First-principles data

- the gas-phase dissociation C5F12⁺ → CF3CFCF2CF2CF3 + F⁺, parent molecule: perfluoropentane: ωB97M-V//ωB97X-D3(BJ) (remark: not checked against measurements) dissociation energy at 0 K 10.52 eV
- Cu2O(100) model of the Cu native oxide, with 5.6 bridging OH sites per nm², reaction Ru(cymene)(chd) → Ru(cymene)* + chd (with one of the surface's OH pulled off it and onto the Ru in the product's settled form; Ru(cymene)(chd) = (1,3-cyclohexadiene)(p-cymene)ruthenium), 1.43 nm² surface unit cell: optB88-vdW//r2SCAN+rVV10 (remark: r2SCAN+rVV10 missed its lab check on barriers; a higher saddle may lie on the way; a lower path may exist; the saddle may be that of another motion) transition-state energy (relative to the separated reactants) 0.99 eV
- hydroxylated monoclinic ZrO2(-111), with 4.5 bridging OH per nm², reaction O-H* + Ru(EtCp)(NC4H4) → O-Ru(NC4H4)* + EtCpH (Ru(EtCp)(NC4H4) = (ethylcyclopentadienyl)(pyrrolyl)ruthenium), 1.33 nm² cell, gas at 10 Pa: transition-state theory on ωB97M-V//r2SCAN+rVV10 (remark: r2SCAN+rVV10 missed its lab check on sticking probabilities; a higher saddle may lie on the way; an upper limit; with estimated vibrations) log10 of the net rate per site in s⁻¹, ignoring competing reactions (150 °C) -18.8, log10 of the net rate per site in s⁻¹, ignoring competing reactions (250 °C) -12.0, log10 of the net rate per site in s⁻¹, ignoring competing reactions (350 °C) -8.4, log10 of the net rate per site in s⁻¹, ignoring competing reactions (450 °C) -6.9
- unsupported (111) thin film of fluorite-structured CeO2 (Fm-3m) with 5 cation layers, pristine surface: PBEsol on r2SCAN+rVV10 geometries (remark: not checked against measurements) surface energy (mean of both faces) 0.83 J/m2, energy relative to the bulk cubic (fluorite, Fm-3m) phase 263.2 meV per cation, magnitude of the difference between its faces' vacuum levels 0.00 eV
- gaseous Mo(cod)(CO), name: carbonyl(1,5-cyclooctadiene)molybdenum: B2GP-PLYP-D3(BJ)//ωB97X-D3(BJ) (remark: not checked against measurements; an electronic state is unsure) vertical electron affinity 0.28 eV
- copper (Cu) in #225, Ta_Cu-O_i pair, separated by 1.91 Å, 4 host atoms adjacent to both, 5 Cu around O, 108-site supercell: RPBE on rescaled r2SCAN geometries (remark: not checked against measurements) binding energy (positive if they attract) 1.043 eV
- amorphous gallium-zinc oxide (1:1 Ga:Zn), O atom (neighbours Ga at 1.85 Å (which has 4 O), Ga at 1.85 Å (3 O), Zn at 2.04 Å (4 O); 2.52 Å from the defect) at an O vacancy (charge +1; the missing O was bonded to 2 Ga and 2 Zn; nearest metals Ga at 1.7 Å, Zn at 2.0 Å, Ga at 2.5 Å, Zn at 2.7 Å and Zn at 2.9 Å): LAK on r2SCAN geometries (remark: a learned potential made the glass; this form is never the stable one in HSE06) net s spin on the atom (in its PAW sphere) 0.009 electrons, net p spin on the atom (in its PAW sphere) 0.062 electrons
- gas-phase ion-pair formation e⁻ + SiEt2Cl2 → SiEt2Cl⁺ + Cl⁻ + e⁻: B2GP-PLYP-D3(BJ)//ωB97X-D3(BJ) (remark: not checked against measurements) thermochemical threshold energy at 0 K 7.88 eV
- In-Ga-Zn oxide (amorphous, 2:3:1 metal atomic ratio), O atom (bonded to 1 In and 2 Ga; 2.57 Å from the defect) at interstitial H (charge -1; as a hydroxyl; nearest metals Ga at 2.5 Å, Ga at 2.7 Å, In at 2.8 Å, In at 3.0 Å and Ga at 3.2 Å): r2SCAN meta-GGA (remark: not checked against measurements; a learned potential made the glass; it may ionize in a larger cell; metals trap two of the electrons, and in HSE06 such forms are almost never as stable as charge +1; without the cell's charged background, about 0.2 eV higher per unit of positive charge; with the core hole its sign may differ) initial-state O 1s binding-energy shift (relative to its element's mean in the defect-free film) -0.24 eV, initial-state O 1s binding-energy shift (relative to the same atom without the defect) -0.06 eV
- Al0.75Sc0.25N (wurtzite), Zn content 8.33% and Ti content 8.33% of cation sites, zero external stress, random alloy modelled by one Al28Sc12Ti4Zn4N48 SQS: r2SCAN+rVV10 effective coordination number of Al 3.9, mean bond length of Al 1.899 Å, effective coordination number of Ti 4.0, mean bond length of Ti 1.924 Å, effective coordination number of Sc 4.0, mean bond length of Sc 2.079 Å
- H-covered Si(001)-2×1, with its top two layers of Ge, reaction H* + H* → H2(g) (recombinative desorption) with one atom from each of two neighbouring top atoms that aren't dimerised (GeH-H and GeH-H), surface cell area 2.36 nm²: HSE06-D3(BJ)//r2SCAN+rVV10 (remark: r2SCAN+rVV10 missed its lab check on barriers; a lower path may exist) activation barrier 2.14 eV, reverse barrier (from the adsorbed products) 2.22 eV
- bare Ru(0001), HfCl4 adsorbed on a full inhibitor layer of butylphosphonic acid (bound by BuPO3H2 → PC4H10O3* + ½ H2; 5.7 per nm²), less one molecule per cell,, 1.57 nm² cell: optB88-vdW//r2SCAN+rVV10 (remark: not checked against measurements; the reference layer relaxed to a lower form) molecular adsorption energy (negative if bound) -0.48 eV
- WF6 on amorphous HfO2 with fluorine at 6.7 per nm², 0.84 intact molecules per nm²: r2SCAN+rVV10 (remark: not checked against measurements; one small patch, and a learned potential made the glass; the surface is metastable, as it has a lower form; a bond of the surface opens) adsorption energy (negative if bound) -1.71 eV
- acid hydrolysis of the Ti–O bond in the TiO2 cluster model TiF3-OTi(OH)3 by aqueous H3O⁺, extra explicit H2O: 3, etchant: 1 mol/L, reaction type: hydrolysis: ωB97M-V/SMD//B3LYP-D4 (remark: this method missed its lab check; probably too high, as the hydronium must stay beside the bond; the metal has fewer neighbors than in many solids, so may react far more easily than its film; the metal may hold too few waters; ωB97M-V's barriers on metals are below measured ones; forms with a further bridge, which can be much lower, were left out) gas-phase electronic part of the Gibbs energy barrier at 25 °C 107.5 kJ/mol, continuum solvation part of the Gibbs energy barrier at 25 °C -29.6 kJ/mol, zero-point part of the Gibbs energy barrier at 25 °C -16.2 kJ/mol, thermal enthalpy part of the Gibbs energy barrier at 25 °C 2.2 kJ/mol, entropic (-TΔS) part of the Gibbs energy barrier at 25 °C -6.4 kJ/mol
- Al(CH3CH(CH2)CH3)2(iPr-amd) adsorbed on Al/Ni-terminated NiAl(110), iPr-amd: N,N'-diisopropylacetamidinate: rev-vdW-DF2 zero-point energy change on adsorption -0.01 eV, net Bader charge on the adsorbate -0.10 e, work function change on adsorption (one adsorbate per 1.64 nm²) -0.29 eV, highest harmonic wavenumber of the adsorbate 3032 cm-1
- the gas-phase oxidative addition IrCp(CO) + Si2H6 → Ir(SiH3)2Cp(CO): PBE0-D3(BJ)//ωB97X-D3(BJ) (remark: the same calculation in ωB97M-V missed its lab check on transition metals' reaction enthalpies; strong spin-orbit coupling is left out) reaction enthalpy at 298 K -344.9 kJ/mol
- gas-phase ion-pair formation e⁻ + ZrCp(OH)2 → ZrCp(OH)⁺ + OH⁻ + e⁻: r2SCAN-D4//ωB97X-D3(BJ) (remark: not checked against measurements) thermochemical threshold energy at 0 K 9.62 eV
- clean (110) surface of tungsten, reaction Hf(NMe2)4 → C8H23HfN4* + H* (by C-H scission; Hf(NMe2)4 = tetrakis(dimethylamido)hafnium), 1.13 nm² slab cell, gas phase at 10 Pa: transition-state theory on optB88-vdW//r2SCAN+rVV10 (remark: r2SCAN+rVV10 missed its lab check on sticking probabilities) log10 of the net rate per site in s⁻¹, ignoring competing reactions (150 °C) 4.1, log10 of the net rate per site in s⁻¹, ignoring competing reactions (250 °C) 4.1, log10 of the net rate per site in s⁻¹, ignoring competing reactions (350 °C) 4.0, log10 of the net rate per site in s⁻¹, ignoring competing reactions (450 °C) 4.0
- gas-phase reaction Hf(CH3O)3Cp + HOSiH2OSiH2OH → Hf(OSiH2OSiH2OH)(CH3O)3 + CpH, second reactant: a molecular model of a pair of neighbouring silanols; surface modeled: silica: PBE0-D3(BJ)//ωB97X-D3(BJ) (remark: not checked against measurements; the new group bends back onto the metal, which a surface may not allow) reaction enthalpy at 298 K -44.9 kJ/mol
- tetragonal (P42/nmc) HfO2 with Sc on 12.5% of the cation sites and compensating vacancies on 3.12% of the O sites, stress-free, one quasi-random Hf28Sc4O62 cell: DFT-LDA (remark: the same calculation in r2SCAN+rVV10 missed its lab check; the tetragonal cell is distorted, and is tetragonal only on average) energy relative to the polar Pca21 phase 0.4 meV per formula unit
- pair of neutral He and Al atoms in vacuum, lowest-energy electronic state found: scalar-relativistic r2SCAN energy of the next electron configuration found above the lowest (0.07 Å apart) 0.96 eV, energy of the next electron configuration found above the lowest (0.1 Å apart) 0.69 eV, energy of the next electron configuration found above the lowest (0.125 Å apart) 0.68 eV, energy of the next electron configuration found above the lowest (0.15 Å apart) 0.75 eV, energy of the next electron configuration found above the lowest (0.2 Å apart) 0.92 eV, energy of the next electron configuration found above the lowest (0.3 Å apart) 0.99 eV
- dissociation of adsorbed CH3CCHC(CH3)O into adsorbed CH3CCHCCH3 and O on the Co/Si-terminated CoSi(100) surface: r2SCAN+rVV10//rev-vdW-DF2 (remark: the same calculation in rev-vdW-DF2 missed its lab check; the energy of spin polarization is rev-vdW-DF2's; the slab's lower magnetic state isn't used) activation barrier from the adsorbed reactant 0.60 eV
- boron nitride (BN) in #186, Holt-type inversion domain boundary on (10-10): r2SCAN meta-GGA (remark: not checked against measurements) fault energy 5538 mJ/m²
- MgO in Fm-3m, P on O's site, charge 0, spin 1/2, about D3d symmetry, nucleus: Mg with 6 O at 2.09 to 2.12 Å, 3.61 Å from the atom with the most spin, mean of 2 alike: r2SCAN on HSE06 geometries quadrupole coupling eQVzz/h of ²⁵Mg 0.58 MHz, net spin on the atom (in its Voronoi cell) -0.002 electrons
- niobium monoxide (NbO) in #221, DFT-r2SCAN optimised crystal structure: LAK product ρλ of resistivity and mean free path (constant mean free path) 11.7 ×10⁻¹⁶ Ω m²
- titanium disilicide (TiSi2) in #70, iron replacing titanium: r2SCAN meta-GGA Bader charge of Fe 0.11 e, magnetic moment of Fe 1.97 μB, relaxation volume -6.5 Å³, shortest Fe-Si distance 2.49 Å, shortest Fe-Ti distance 3.20 Å
- wurtzite ZnO with Mg on 50% of the cation sites, stress-free, one quasi-random Zn24Mg24O48 cell, uniform polarization reversal through the layered hexagonal structure: DFT-LDA (remark: the same calculation in r2SCAN+rVV10 missed its lab check; real films switch at far lower fields) intrinsic coercive field from the path's steepest slope (forward) 9.2 MV/cm, intrinsic coercive field from the path's steepest slope (backward) 9.3 MV/cm
- the gas-phase dissociation TiCl(OMe)3 → Ti(OMe)3 + Cl: PBE0-D3(BJ)//ωB97X-D3(BJ) (remark: not checked against measurements) bond dissociation energy at 0 K 4.25 eV
- yttrium monosilicide (YSi) in #63, substitutional Y on the Si sublattice paired with a single Si vacancy: r2SCAN meta-GGA (remark: not checked against measurements; uses lower magnetic states in which it wasn't relaxed) migration volume (along a) 21.3 Å³, Vineyard attempt frequency (along a) 5.8 THz, magnitude of the saddle's imaginary frequency (along a) 1.9 THz
- surface reaction CO* → C* + O* over the Si-terminated (111) plane of CoSi2: harmonic transition-state theory on optB88-vdW//rev-vdW-DF2 (remark: the same calculation in rev-vdW-DF2 missed its lab check on barriers; the surface itself rearranges; a much lower path may exist) log10 of the forward rate constant in s⁻¹ (200 °C) -9.8, log10 of the forward rate constant in s⁻¹ (300 °C) -6.0, log10 of the forward rate constant in s⁻¹ (400 °C) -3.3, log10 of the backward rate constant in s⁻¹ (300 °C, per site at unit coverages) 6.9, log10 of the reaction probability per collision from the gas (300 °C) -9.8
- amorphous SiCN:H with a hydrogen content of 39 at.% (simulation cell Si36N22C28H54), reaction Si-N + NH3 → Si-NH2 + H-N of one molecule with one Si-N bond, one scissile bond of 1.77 Å, selected for a low-energy TS, Si under attack linked to 2 N and 2 C, leaving-group N linked to 1 H and 2 Si at 116° and 118° to the scissile bond: r2SCAN+rVV10 (remark: barely checked against measurements; the glass is a bond-switching model; probably about 0.2 eV too low, to judge by coupled cluster on molecules) transition-state energy (relative to the free gas and the empty glass) 0.71 eV, activation barrier (from the molecule's lowest state beside the bond) 1.16 eV
- SnS-type SnTe monolayer, at -2% strain along the zigzag axis with the other axis held, uniform polarization reversal at fixed lattice: HSE06 on r2SCAN+rVV10 geometries (remark: not checked against measurements; rough at this method's coarser settings; not at this method's own saddle) switching barrier 14.38 meV per 4-atom cell